Simulation summary

* ScTeZr in P4/nmm, tetragonal: PET-OMat-S (machine-learned potential) lowest optical phonon at the zone centre (negative if imaginary) 85.06 cm⁻¹